First-principles data

CaSnTe2 (P4/mmm, #123) was studied in OFR2, where its mean electron mass equals 0.10 m_e.
Within PBEsol, Rb3Li2I5 (Immm) is found to have a mean electron mass of 0.29 m_e.
Cu2ZnI4 (P-42m) was studied in OFR2 (remark: doubtful), where its mean electron mass equals 0.25 m_e.
MgPb2S3 (Immm, #71) was studied in AM05, where its mean electron mass equals 0.25 m_e.
GeMg3N3 (R-3, #148) was studied in HSE06, where its mean electron mass equals 1.01 m_e.
Pb3Se2Te3Zn2 (Cm, #8) was studied in TASK, where its mean electron mass equals 0.27 m_e.
Within r2SCAN, Al2AsP (Pmn2_1, #31) (remark: doubtful) is found to have a mean electron mass of 0.32 m_e.
Within HLE17, Cd3Hg2S3Se2 (R3m) is found to have a mean electron mass of 0.11 m_e.
O2SrZn (R-3m, #166) was studied in r²SCAN+D4, where its mean electron mass equals 0.55 m_e.
Within PBEsol, Rb2SrCd2S4 (C2/m) is found to have a mean electron mass of 0.26 m_e.
CdI6Mg2 (C2/m, #12) was studied in r²SCAN+D3(BJ), where its mean electron mass equals 0.78 m_e.
NbO4Sc (C2/m, #12) was studied in r2SCAN, where its mean electron mass equals 1.03 m_e.
CdIn2O6Si (R-3, #148) was studied in r2SCAN, where its mean electron mass equals 0.23 m_e.
Within PBEsol, AgCu2FrTe2 (C2/m, #12) is found to have a mean electron mass of 0.32 m_e.
Within r2SCAN, CaFH2Rb (P4/mmm, #123) is found to have a mean electron mass of 0.50 m_e.
Within r2SCAN, Ca2Mg4S5Te (C2/m, #12) (remark: doubtful) is found to have a mean electron mass of 0.48 m_e.